First-principles data

With r²SCAN, we obtain for a neutral vacant zirconium site in a sheet of ordered Hf$_{0.5}$Zr$_{0.5}$Se$_2$ (supercell of 24 atoms) (remark: doubtful: the cell's symmetry or starting geometry may have kept it from a lower structure) a mean radial displacement of the defect's first coordination shell (positive outward) of -0.065 angstrom and a largest displacement of a host atom of 0.201 angstrom.
With rev-vdW-DF2, we obtain for a neutral Te-on-Se antisite (site 1 of 3) in Sb4SSe3Te2 [P1] (30-atom cell) a mean radial displacement of the defect's first coordination shell (positive outward) of 0.061 angstrom and a largest displacement of a host atom of 0.068 angstrom.